{"compound": "C4Ge35Si", "space_group": "R3m", "method": "GFN1-xTB (tight binding)", "N(E) within ~0.4 eV of EF [states/eV per atom]": 0.133}
{"compound": "RuS", "system": "sheet", "method": "HISS", "N(E) within ~0.4 eV of EF [states/eV per atom]": 0.191}
{"compound": "Ti2Ir6B", "space_group": "P4/mmm", "system": "Fe substituting for Ir (13-fold site), 1 in 24", "method": "r2SCAN+rVV10", "N(E) within ~0.4 eV of EF [states/eV per atom]": 0.357, "spin polarization near the Fermi level [%]": -1.43, "total magnetic moment per cell [Bohr magnetons]": 1.451, "max. atomic spin moment ms [Bohr magnetons]": 2.140}
{"compound": "Zr2PdGa", "space_group": "P4/mmm", "system": "Al substituting for Ga, 12.5% Al", "method": "DFT (r2SCAN)", "N(E) within ~0.4 eV of EF [states/eV per atom]": 0.733}
{"compound": "MnRh4NiGa2", "space_group": "P4/mmm", "system": "neutral Ga vacancy (site 2 of 2), 32-atom cell", "method": "DFT (PBEsol)", "N(E) within ~0.4 eV of EF [states/eV per atom]": 0.917, "spin polarization near the Fermi level [%]": 8.20, "total magnetic moment per cell [Bohr magnetons]": 22.87, "max. atomic spin moment ms [Bohr magnetons]": 3.308}
{"compound": "In3Pd2", "space_group": "P-3m1", "system": "tantalum on the palladium site, 1/12 substitution", "method": "hybrid DFT (HSE06)", "N(E) within ~0.4 eV of EF [states/eV per atom]": 0.284}
{"compound": "Zr5AgIn4", "space_group": "P4/mmm", "system": "Hg substituting for In (site 1 of 2), 1 in 16", "method": "DFT (r2SCAN)", "N(E) within ~0.4 eV of EF [states/eV per atom]": 0.639}
{"compound": "Al5RuTaTi", "space_group": "P4/mmm", "system": "neutral antisite tantalum on the aluminum sublattice (next to 8 Al and 4 Ta), calculated in a cell of 32 atoms", "method": "mBEEF", "N(E) within ~0.4 eV of EF [states/eV per atom]": 0.613}
{"compound": "RuCo2Ni3Al6", "space_group": "I4mm", "system": "neutral Co-on-Ni antisite (site 3 of 3), 24-atom cell", "method": "DFT (PBEsol)", "N(E) within ~0.4 eV of EF [states/eV per atom]": 0.503, "spin polarization near the Fermi level [%]": 2.61, "total magnetic moment per cell [Bohr magnetons]": 1.073, "max. atomic spin moment ms [Bohr magnetons]": 0.258}
{"compound": "Mg4NiCu", "space_group": "P4/mcc", "method": "hybrid DFT (HSE06)", "N(E) within ~0.4 eV of EF [states/eV per atom]": 0.308}
{"compound": "Ga3In3Se8", "space_group": "R-3m", "system": "neutral antisite gallium on the selenium sublattice (next to 1 Ga and 3 In), calculated in a cell of 28 atoms", "method": "DFT (PBEsol)", "N(E) within ~0.4 eV of EF [states/eV per atom]": 0.256}
{"compound": "CdMn2Ti", "space_group": "P4/mmm", "method": "DFT (PBEsol)", "remark": "doubtful", "N(E) within ~0.4 eV of EF [states/eV per atom]": 0.790, "spin polarization near the Fermi level [%]": -73.16, "max. atomic spin moment ms [Bohr magnetons]": 2.489}
{"compound": "AsGa3InSb3", "space_group": "Cm", "system": "neutral antimony-site vacancy (next to 5 Ga and 2 Sb), calculated in a cell of 32 atoms", "method": "mBEEF", "N(E) within ~0.4 eV of EF [states/eV per atom]": 0.390}
{"compound": "CV3", "space_group": "Pmmn", "system": "neutral carbon-site vacancy, calculated in a cell of 32 atoms", "method": "r2SCAN+D3(BJ)-ATM", "N(E) within ~0.4 eV of EF [states/eV per atom]": 0.688}
{"compound": "Zr4AlC2Sb", "space_group": "P-6m2", "system": "neutral Sb vacancy, 32-atom cell", "method": "DFT (r2SCAN)", "N(E) within ~0.4 eV of EF [states/eV per atom]": 0.439}
{"compound": "C5OTi6", "space_group": "C2/m", "system": "neutral titanium-site vacancy (site 1 of 2), calculated in a cell of 36 atoms", "method": "DFT (PBEsol)", "N(E) within ~0.4 eV of EF [states/eV per atom]": 0.241}